We ran phonons alone in r²SCAN, at 300 K on rock-salt TaC (Fm-3m) and found that its mean free path of electrons at 300 K in r2SCAN is 3.7 nm.
We ran phonons alone in r²SCAN, at 300 K on Hf4N3 (R-3m) and found that its mean free path of electrons at 300 K in r2SCAN is 4.8 nm.
We ran phonons alone in r²SCAN, at 300 K on AlTa6C4 (Cmcm) and found that its mean free path of electrons at 300 K in r2SCAN is 2.9 nm.